{"compound": "CrNi2PtN (chromium nickel platinum nitride)", "space_group": "P4/mmm", "method": "PET-OMat-S (machine-learned potential)", "remark": "doubtful: the cell and its end members may not have kept one structure", "ΔH_mix relative to Ni3PtN (Pm-3m) and Cr3PtN (Pm-3m) [meV atom⁻¹]": -15.42}